DFT results

r2SCAN predicts that Sc4Ni5Al (P4/mmm) has a mean Bader charge (Sc) of 1.48 e, a mean Bader charge (Ni) of -1.48 e and a mean Bader charge (Al) of 1.46 e.
r2SCAN+U gives CsTl2UCl6 (R3, no. 146) a mean Bader charge (Cs) of 0.89 e, a mean Bader charge (Tl) of 0.76 e, a mean Bader charge (U) of 2.14 e and a mean Bader charge (Cl) of -0.76 e.
r2SCAN+rVV10 gives Cs4PCl (R-3m, no. 166) a mean Bader charge (Cs) of 0.68 e, a mean Bader charge (P) of -1.83 e and a mean Bader charge (Cl) of -0.89 e.
r2SCAN predicts that Sr2Zn3Ga4Al (P-4m2, no. 115) has a mean Bader charge (Sr) of 1.35 e, a mean Bader charge (Zn) of -0.30 e, a mean Bader charge (Ga) of -0.70 e and a mean Bader charge (Al) of 1.01 e.
r2SCAN predicts that Ag2RhF5 (Cmcm) has a mean Bader charge (Ag) of 0.79 e, a mean Bader charge (Rh) of 1.69 e and a mean Bader charge (F) of -0.65 e.
r2SCAN+rVV10 gives SbTe (Imm2, no. 44) a mean Bader charge (Sb) of 0.35 e and a mean Bader charge (Te) of -0.35 e.
r2SCAN predicts that Mn5B2P (I4/mcm, no. 140) has a mean Bader charge (Mn) of 0.57 e, a mean Bader charge (B) of -0.83 e and a mean Bader charge (P) of -1.20 e.
r2SCAN predicts that Bi2(O2)F6 (P21/c) has a mean Bader charge (Bi) of 2.26 e, a mean Bader charge (O) of 0.00 e and a mean Bader charge (F) of -0.75 e.
r2SCAN+rVV10 predicts that Pt3RhTe8 (C2/m, no. 12) has a mean Bader charge (Pt) of -0.45 e, a mean Bader charge (Rh) of -0.20 e and a mean Bader charge (Te) of 0.19 e.
r2SCAN+U predicts that Ni4Mo4O17(O2) (P1, no. 1) has a mean Bader charge (Ni) of 1.46 e, a mean Bader charge (Mo) of 2.78 e and a mean Bader charge (O) of -0.89 e.
r2SCAN gives barium zincate (Cmcm, no. 63) a mean Bader charge (Ba) of 1.53 e, a mean Bader charge (Zn) of 1.21 e and a mean Bader charge (O) of -1.37 e.
r2SCAN predicts that Co2Pt (Pnma, no. 62) has a mean Bader charge (Co) of 0.38 e and a mean Bader charge (Pt) of -0.75 e.
r2SCAN+rVV10 predicts that GdPuBr6 (C2) has a mean Bader charge (Gd) of 2.00 e, a mean Bader charge (Pu) of 1.92 e and a mean Bader charge (Br) of -0.65 e.
r2SCAN gives TiZn (P4/mmm, no. 123) a mean Bader charge (Ti) of 1.01 e and a mean Bader charge (Zn) of -1.01 e.
r2SCAN predicts that tin(IV) fluoride (I41/a, no. 88) has a mean Bader charge (Sn) of 2.86 e and a mean Bader charge (F) of -0.71 e.
r2SCAN predicts that La2Mn2Co15 (R-3m, no. 166) has a mean Bader charge (La) of 1.39 e, a mean Bader charge (Mn) of 0.51 e and a mean Bader charge (Co) of -0.25 e.
r2SCAN predicts that Sr2Ga2Ge3 (Cmcm, no. 63) has a mean Bader charge (Sr) of 1.35 e, a mean Bader charge (Ga) of -0.10 e and a mean Bader charge (Ge) of -0.84 e.
r2SCAN predicts that Zr2NiAl (P-1) has a mean Bader charge (Zr) of 1.10 e, a mean Bader charge (Ni) of -2.03 e and a mean Bader charge (Al) of -0.16 e.
r2SCAN gives Ba2SrAu3 (P-3m1, no. 164) a mean Bader charge (Ba) of 1.22 e, a mean Bader charge (Sr) of 1.37 e and a mean Bader charge (Au) of -1.27 e.
r2SCAN+rVV10 predicts that BaAu2As4 (Fddd, no. 70) has a mean Bader charge (Ba) of 1.47 e, a mean Bader charge (Au) of -0.42 e and a mean Bader charge (As) of -0.16 e.
r2SCAN predicts that Ba2Ag4ZnIn3 (P-4m2, no. 115) has a mean Bader charge (Ba) of 1.29 e, a mean Bader charge (Ag) of -0.63 e, a mean Bader charge (Zn) of -0.01 e and a mean Bader charge (In) of -0.01 e.
r2SCAN gives Ir2SnP (P21/c, no. 14) a mean Bader charge (Ir) of -0.52 e, a mean Bader charge (Sn) of 0.85 e and a mean Bader charge (P) of 0.20 e.
r2SCAN+rVV10 gives NiSeCl (Pmmn, no. 59) a mean Bader charge (Ni) of 0.70 e, a mean Bader charge (Se) of -0.22 e and a mean Bader charge (Cl) of -0.48 e.
r2SCAN predicts that Ni3AlGe (P-1, no. 2) has a mean Bader charge (Ni) of -0.60 e, a mean Bader charge (Al) of 1.88 e and a mean Bader charge (Ge) of -0.07 e.
r2SCAN predicts that Ta3W (Immm, no. 71) has a mean Bader charge (Ta) of 0.30 e and a mean Bader charge (W) of -0.91 e.
r2SCAN+rVV10 gives Bi2PdF8 (C2/m, no. 12) a mean Bader charge (Bi) of 2.28 e, a mean Bader charge (Pd) of 1.35 e and a mean Bader charge (F) of -0.74 e.
r2SCAN gives SrGeRuO5 (C2/c, no. 15) a mean Bader charge (Sr) of 1.66 e, a mean Bader charge (Ge) of 2.43 e, a mean Bader charge (Ru) of 1.91 e and a mean Bader charge (O) of -1.20 e.
r2SCAN+rVV10 predicts that Cd[B(OH)4]2·2H2O (P2/c, no. 13) has a mean Bader charge (Cd) of 1.43 e, a mean Bader charge (H) of 0.63 e, a mean Bader charge (B) of 2.44 e and a mean Bader charge (O) of -1.39 e.
r2SCAN predicts that Ba2Ag2Zn (C2/m, no. 12) has a mean Bader charge (Ba) of 1.15 e, a mean Bader charge (Ag) of -0.95 e and a mean Bader charge (Zn) of -0.40 e.
r2SCAN gives RaTcF6 (R-3m, no. 166) a mean Bader charge (Ra) of 1.83 e, a mean Bader charge (Tc) of 2.38 e and a mean Bader charge (F) of -0.70 e.
r2SCAN predicts that Ni2AuSn (Pmmn, no. 59) has a mean Bader charge (Ni) of 0.01 e, a mean Bader charge (Au) of -0.62 e and a mean Bader charge (Sn) of 0.61 e.
r2SCAN+U predicts that Na4BaCu3F12 (Im-3, no. 204) has a mean Bader charge (Na) of 0.89 e, a mean Bader charge (Ba) of 1.73 e, a mean Bader charge (Cu) of 1.39 e and a mean Bader charge (F) of -0.79 e.